Task: estimate the r2SCAN+rVV10 result for FeNaK2O3 (space group Cmme).
Answer: largest spin moment on one atom 3.649 μB

Q: What does HSE06 give for a (10-10) slab of ZnZr6Sb2 (space group P-62m) (13.2 Å film) (remark: doubtful: it includes the strain energy of another functional's geometry)?
A: The surface energy is 1.77 J/m².